When ordered HgSe₀.₅Te₀.₅ (R3̄m) is calculated with PBEsol, the crystal density is 10.09 g/cc, the ⟨d_NN⟩ is 2.898 Å, the unit-cell parameter a is 4.128 Å, the cell parameter along the c axis is 20.34 Å and the average nearest-neighbor distance at the 6-coordinate Hg site is 2.926 Å.

We ran PBE+D3(BJ) on Se₇TeV₂W₂ (P3m1) and found that its magnetic moment is 0.14 μ_B/atom.

When InTh₂ (I4/mcm) is calculated with PBEsol, the lowest optical-branch frequency at the BZ center (negative for an imaginary mode) is 61.77 cm-1.

We ran PBEsol on CInTi₂ MAX phase and found that its cell volume per atom is 14.7 A^3/atom.

When AgAlCu₂ (F4̄3m) is calculated with PBEsol, the formation energy per atom is -0.08 eV atom⁻¹.

We ran GLLB-SC on rhombohedral BaO₃Ti ((0001) in-plane biaxial strain of +0.8%) and found that its computed lowest direct band-gap energy E_dir is 5.043 eV. In the lab, unstrained BaO3Ti (tetragonal, P4mm) shows a smallest direct gap of 3.13 eV (single crystal, 298 K, from k^2 extrapolation, optical absorption edge).

When NiRuSi₂Ti (I4̄m2) is calculated with PBE, the electronic density of states near the Fermi level (within about 0.2 eV) is 0.605 states/eV per atom, the isotropically averaged Drude plasma energy is 4.166 eV, the ħω_p,ab is 3.613 eV, the c-axis unscreened plasma energy is 5.095 eV, the ρ_0λ averaged over transport directions is 11.58 10⁻¹⁶ Ω m² and the ρλ perpendicular to the c-axis is 14.60 10⁻¹⁶ Ω m².

We ran PET-OMat-S (machine-learned potential) on ordered NiGe₀.₂₅Si₀.₇₅ (P2₁) (remark: doubtful: it relaxed to a cell whose proportions differ from the given one's by over 8%) and found that its formation energy per atom is -0.42 eV atom⁻¹.